Calculated properties

CsPbCl3 (Pnma) | PBEsol | theoretical bandgap energy 3.2 eV
niobium tantalum silicide (NbTa3Si4) (Pmm2, No. 25), on the lattice of ZrTa3Si4 | LDA | electronic DOS in a window of about ±0.2 eV centered on the Fermi energy 0.404 states/eV per atom
cubic PbHfO3 (Pm-3m, No. 221) | revTPSS | me* 0.26 mₑ
Sr2Zr2O3S3 (Pmmm, No. 47) | PBE0@PBE | theoretical minimum vertical band gap 2.973 eV
potassium silver selenide (K5AgSe3) (P-62m, No. 189), +1.5% biaxial strain in the (0001) plane | PBEsol | average volume per atom 37 Å³/atom
WMoGe2Si2 (Cm, No. 8), -2% biaxial strain in the (010) plane | BLYP | electronic DOS in a window of about ±0.4 eV centered on the Fermi energy 0.185 states/eV per atom
hafnium cobalt nickel silicide (Hf2CoNi3Si4) (C222, No. 21) | RPBE (remark: doubtful: it includes the strain energy of another functional's geometry) | formation energy from the elements -0.7 eV/atom
Pd (Fm-3m, No. 225) | PBEsol | stiffness matrix element C44 77.24 GPa | Poisson's ratio from the Hill-averaged bulk and shear moduli 0.382 | vL (polycrystal) 4.773 km/s | transverse sound velocity vt of the polycrystalline aggregate 2.087 km/s | θD^el 287.2 K [measured: C44 71.7 GPa (fcc, 298 K), Poisson's ratio 0.39 (fcc), longitudinal speed of sound 4372 m/s (polycrystal, 293 K), transverse speed of sound 1900 m/s (fcc), Debye temperature 274 K (fcc)]